Computed values

[r2SCAN ΔSCF] low-density non-crystalline InGaZnO4 (mass density 4.75 g/cm³), O atom (neighbours Ga at 1.81 Å (which has 4 O), Zn at 1.86 Å (3 O), Ga at 1.99 Å (3 O); 2.67 Å from the defect) at an O vacancy holding two H (charge 0; as two H on metals; the missing O was bonded to 1 Ga and 2 Zn; nearest metals Ga at 1.8 Å, Zn at 2.0 Å, Zn at 2.8 Å, In at 2.9 Å and Ga at 3.7 Å) (remark: not checked against measurements; a learned potential made the glass): core-level O 1s binding-energy shift (relative to its element's mean in the defect-free film) = 0.62 eV